First-principles data

| compound | symmetry | system | functional | remark | result |
|---|---|---|---|---|---|
| chalcopyrite ZnGeSb2 | I-42d, tetragonal | absolute temperature 600 K | r²SCAN+rVV10 | - | phonon frequency below which 50% of the heat is carried 36 cm-1; phonon frequency below which 90% of the heat is carried 81 cm-1 |
| Li6CoO4 | P42/nmc, tetragonal | - | r²SCAN+U | - | mean onsite force constant of the lithium atoms 92 N/m; mean onsite force constant of the cobalt atoms 203 N/m; mean onsite force constant of the oxygen atoms 164 N/m |
| RbCuO2 | Cmcm, orthorhombic | absolute temperature 600 K | r²SCAN | - | lattice contribution to the thermal conductivity parallel to a 0.70 W/(m K); κ_L,b 1.1 W/(m K); κ_L along c 5.8 W/(m K) |
| GaHfF5 | C2/c | - | r²SCAN | has imaginary modes; without LO-TO splitting | highest optical phonon frequency at Γ 627 cm-1 |